Task: estimate the r2SCAN on HSE06 geometries result for the complex formed by a H interstitial defect and an Y atom occupying a Zr lattice site in m-ZrO2 (charge -1, spin 1/2, about C1 symmetry, nucleus: Zr with 7 O at 2.08 to 2.26 Å, 3.24 Å from the atom with the most spin) (remark: not checked against measurements; this charge is never the stable one).
Answer: CQ(⁹¹Zr) -14.0 MHz